First-principles data

Within r2SCAN+D3(BJ), 2H-SnS2 [P-3m1] (+2.4% uniaxial strain along [11-20]) is found to have an elastic strain energy of 4.703 meV atom⁻¹ and a σ (uniaxial, tension positive) of 2.708 GPa. barium aluminum niobate [Pmmm] (on the lattice of Pb2AlNbO6) was studied in M05-2X, where its calculated band gap E$_{g}$ equals 4.93 eV.